Computed values

| Crystal | Space group | Case | Method | Remark | Result |
|---|---|---|---|---|---|
| TiPd9Al2 | P4/mmm, tetragonal | neutral Ti-site vacancy, 48 atoms per supercell | HSE06 | - | N(E) within ~0.4 eV of EF 0.361 states/eV per atom |
| Hf6MnSn2 | P-62m, hexagonal | neutral Sn-site vacancy, 27 atoms per supercell, pure elements as reference | PBEsol | - | energy of formation 3.5 eV |
| InAl5P3As3 | P3m1, trigonal | neutral antisite In on the Al sublattice (site 3 of 5), 36 atoms per supercell | r2SCAN | - | average outward displacement of the defect's nearest neighbors 0.108 Å; largest displacement of a host atom 0.135 Å |
| Sc6Zr2Ag | - | (10-10) slab, with a thickness of about 15 Å, orientation given in the ordered crystal's own axes | BEEF-vdW | - | work function φ 3.8 eV |
| CaPtSi | P2_13, cubic | - | PBEsol | - | N(E) within ~0.4 eV of EF 0.319 states/eV per atom |
| MgCu2SbS4 | I-42m, tetragonal | Au substitutional on Cu, 1/8 substitution | PBEsol | - | substitution energy E_sub 0.7 eV |
| HfZr3P3O | Immm | - | MACE-MPA-0 (machine-learned potential) | - | Hill shear modulus 60.73 GPa; VRH-averaged elastic modulus E 154.5 GPa; frequency of the highest optical mode at Γ in the computed cell 389.4 cm⁻¹; ν_VRH 0.272; speed of sound (longitudinal, polycrystalline) 5.289 km/s; S-wave velocity of the polycrystalline material 2.960 km/s |
| CdZn7SeTe7 | P1, triclinic | neutral Zn-site vacancy (site 1 of 7), 32 atoms per supercell, pure elements as reference | PET-OMat-S (machine-learned potential) | - | energy of formation 2.1 eV |
| SiBiTe3 | P-31m | - | TASK | - | CBM effective mass 0.32 m₀ |
| TiRu2Ge | - | (110) film, about 8 Å thick, with Pb for the outermost Ge | PBEsol | - | mean nearest-neighbour distance 2.556 Å; out-of-plane distance between the outermost atoms 7.681 Å; minimum distance d_min from a substitution site to any atom in the rest of the slab 2.727 Å |
| Mo2VSe6 | Cm | sheet, 2 layers | LDA | - | net spin moment 0.1 μ_B/atom |
| MAX-phase Nb2GaC | - | - | HSE12 | - | N(E) within ~0.4 eV of EF 0.288 states/eV per atom |
| LaInOSe2 | Aem2, orthorhombic | Lu substitutional on La, 1/8 substitution | rev-vdW-DF2 | doubtful: it includes the strain energy of another functional's geometry | substitution energy E_sub 0.5 eV |
| Fe5Pt4Ni | Pmmm, orthorhombic | - | HISS | - | N(E) within ~0.4 eV of EF 0.361 states/eV per atom; spin polarization near the Fermi level -44.69 %; largest atomic spin magnetic moment 3.434 Bohr magnetons |
| BaSe2S | P-421m | (100) surface, 10.6 Å film | r2SCAN | - | ionization energy 5.2 eV |
| CdSe | Fm-3m, cubic | Si substitutional on Se, 1/16 substitution | PBEsol | - | lattice parameter a 5.643 Å; mean dopant-site bond length (CN = 6) 2.817 Å; volumetric strain based on volume per atom 0.117 % |
| Cs3CdH5 | I4/mcm, tetragonal | Ba substitutional on Cs (8-fold site), 1/24 substitution | r2SCAN | - | lattice parameter a 8.373 Å; unit-cell edge length c 12.61 Å; mean dopant-site bond length (CN = 8) 2.839 Å; volumetric strain based on volume per atom -0.816 % |
| WAl5 | P6_322, hexagonal | - | r2SCAN | - | N(E) within ~0.4 eV of EF 0.163 states/eV per atom |
| NaBC | P6_3/mmc, hexagonal | - | PBEsol | - | E_form 0.0 eV per atom |
| FeNiAu2 | P4mm, tetragonal | - | r2SCAN | doubtful: it relaxed to a cell whose proportions differ from the given one's by over 8% | N(E) within ~0.4 eV of EF 0.525 states/eV per atom; spin polarization near the Fermi level -49.29 %; largest atomic spin magnetic moment 3.253 Bohr magnetons |
| Ta3V8Au | P3m1, trigonal | - | HSE06 | - | compression modulus 209 GPa |
| Cu2CdGeSeTe3 | Cm, monoclinic | (0 1 0) slab, film 4.3 angstroms in thickness | HSE06 | - | surface energy γ 0.3 J/m^2 |
| FePt3 | P4/mmm, tetragonal | vanadium substitutional on Fe, 1/8 substitution | OFR2 | doubtful: it includes the strain energy of another functional's geometry | substitution energy E_sub -1.3 eV |
| AuCu | Pm-3m, cubic | (1 1 0) slab, film 10.8 angstroms in thickness | PBEsol | - | N(E) within ~0.2 eV of EF 0.341 states/eV per atom |